Computed values

The point defect Asᵢ in 4H-silicon carbide (#186) (4H structure, net charge +5) was studied in HSE06 (partly with r2SCAN force constants) + T-matrix (remark: not checked against measurements; the defect's scattering is probably a little low; a charged defect's resonance can depend on the cell's size; from a small supercell, whose images affect the defect strongly), where its lowest resonant phonon-scattering frequency (sharp or broad, from the scattering phase shifts) equals 6.8 THz.
A vacant N lattice site in indium nitride (charge state +3) was studied in PBEsol (partly with r2SCAN force constants) + T-matrix (remark: not checked against measurements; the defect's scattering is probably a little low; a charged defect's resonance can depend on the cell's size; the host's gap nearly or wholly closes in this functional; a lower structure may have been missed; this charge state may not be the stable one), where its lowest resonant phonon-scattering frequency (sharp or broad, from the scattering phase shifts) equals 1.7 THz.
Within HSE06 (partly with r2SCAN force constants) + T-matrix, Ru on C's site in C (Fd-3m) (neutral) (remark: not checked against measurements; from a small supercell, whose images affect the defect strongly) is found to have a lowest resonant phonon-scattering frequency (sharp or broad, from the scattering phase shifts) of 6.3 THz.
Interstitial H in wurtzite AlN (P63mc) (charge +1) was studied in HSE06 (partly with r2SCAN force constants) + T-matrix (remark: not checked against measurements; the defect's scattering is probably a little low; a charged defect's resonance can depend on the cell's size; rough, as an atom is too loosely held to be harmonic), where its lowest resonant phonon-scattering frequency (sharp or broad, from the scattering phase shifts) equals 3.4 THz.